DFT results

HSE06 ΔSCF on r2SCAN+rVV10 geometries run on amorphous SiO2 with a surface OH density of 4.1 nm⁻², C atom (in a molecule with no bond to the surface; bonded to 2 H, O and C; C-O 1.44 Å, C-C 1.51 Å) of intact adsorbed (3-aminopropyl)triethoxysilane, coverage 0.69 per nm² (remark: not checked against measurements; one small patch, and a learned potential made the glass; the surface is metastable, as it has a lower form) finished: core-level C 1s binding-energy shift (relative to C bonded to 2 H, O and C in gaseous APTES) = 0.13 eV